DFT results

α-Al2O3, native oxygen interstitial, charge -1, spin 1/2, about C2 symmetry, nucleus: Al with 6 O at 1.82 to 2.02 Å, 3.95 Å from the atom with the most spin, mean of 2 alike / r²SCAN on HSE06 geometries (remark: this charge is never the stable one) / aluminum-27 nuclear quadrupole coupling eQV_zz/h: -8.48 MHz / Voronoi atomic spin population ρ: 0.003 electrons
wurtzite AlN (space group P63mc), vacancy of N next to interstitial H, charge -1, spin 1/2, about C1 symmetry, nucleus: Al with 3 N at 1.90 to 1.92 Å, with the most spin / DD-PBE0 on HSE06 geometries / aluminum-27 nuclear quadrupole coupling eQV_zz/h: -3.32 MHz / Voronoi atomic spin population ρ: 0.181 electrons